r²SCAN+rVV10 run on Fm-3m LaSe (100) deposited on C2/c Bi2Se3O10 (110) (remark: this method failed a lab check: work of separation) finished: work of separation W_sep = 1.87 J m⁻²
r²SCAN+rVV10 run on Pnma NaMgF3 (001) deposited on Pnma LaGaO3 (001) finished: work of separation W_sep = 2.08 J m⁻², shortest nearest-neighbour distance across the interface = 1.99 Å, potential step due to the interface dipole = -0.30 eV
r²SCAN+rVV10 run on P42/mnm TaO2 (100) deposited on P-3m1 HfS2 (0001) (remark: this method failed a lab check: work of separation) finished: work of separation W_sep = 0.24 J m⁻²
r²SCAN+rVV10 run on P63/mmc Cr2AlC (0001) deposited on Pnnm CuSe2 (010) finished: work of separation W_sep = 3.42 J m⁻², shortest nearest-neighbour distance across the interface = 2.33 Å, ΔΦ (Cr2AlC relative to CuSe2) = -0.51 eV
r²SCAN+rVV10 run on Fd-3m TiW(111) [bcc (111)] on P63/mmc InSe(0001) (remark: this method failed a lab check: work of separation) finished: work of separation W_sep = 2.63 J m⁻²
r²SCAN+rVV10 run on P63/mmc Ti (0001) deposited on Pmc21 ScAlN2 (100) [wurtzite (11-20)] (remark: this method failed a lab check: work of separation) finished: work of separation W_sep = 4.01 J m⁻²
r²SCAN+rVV10 run on Au (001)/MgF2 (110) interface (remark: this method failed a lab check: a work of adhesion's change between two substrates) finished: work of separation W_sep = 0.49 J m⁻², work of adhesion (lesser of the work of separation and twice the metal surface energy) = 0.49 J m⁻², equilibrium wetting angle θeq = 131 °
r²SCAN+rVV10 run on P63/mmc V2GaC (0001) deposited on Pnma LaYO3 (110) (remark: this method failed a lab check: work of separation) finished: work of separation W_sep = 1.85 J m⁻²